When a neutral Ge monovacancy (site 5 of 5) in ordered Sn0.125Ge0.875 (space group Amm2) (32-atom cell) is calculated with r²SCAN, the average outward displacement of the defect's nearest neighbors is -0.042 Å and the max. displacement of host atoms is 0.253 Å.